Calculated properties

[PBE] NiCu2 [Immm], (010) surface, 5.4 Å film: surface energy = 1.77 J/m^2
[PBEsol] Ta3Ge4Si2 [C222], (001) surface, 20.0 Å film: surface energy = 2.00 J/m^2
[LDA] In4AlP3Sb2 [R3m], (11-20) surface, 8.6 Å film (remark: doubtful: it includes the strain energy of another functional's geometry): surface energy = 0.63 J/m^2
[PET-MAD-S 1.6 (machine-learned potential)] Ta2VSi6 [C222], (001) surface, 19.6 Å film: surface energy = 2.37 J/m^2
[SevenNet-0 (machine-learned potential)] VRuO4 [P21/c], (010) surface, 9.5 Å film: surface energy = 0.97 J/m^2
[MACE-MPA-0 (machine-learned potential)] (11-20) C1 In2 S1 surface [No. 156], t_film = 3.8 Å: surface energy = 0.52 J/m^2
[PBEsol] (010) C1 Ca4 I2 Te1 surface [No. 12], t_film = 8.3 Å (remark: doubtful: it includes the strain energy of another functional's geometry): surface energy = 0.54 J/m^2
[PBE] (11-20) C2 Hf1 Si1 surface [No. 160], t_film = 8.3 Å: surface energy = 1.46 J/m^2
[PET-MAD-S 1.6 (machine-learned potential)] (100) Ba1 S2 surface [No. 65], t_film = 8.6 Å: surface energy = 0.84 J/m^2
[r²SCAN] (100) Ni2 P2 Th1 surface [No. 129], t_film = 10.2 Å: surface energy = 1.26 J/m^2
[r²SCAN] (010) Hf1 Si4 V1 surface [No. 38], t_film = 5.4 Å: surface energy = 1.94 J/m^2
[PBE] (101) Fe2 Gd1 Sb2 surface [No. 139], t_film = 7.5 Å: surface energy = 0.52 J/m^2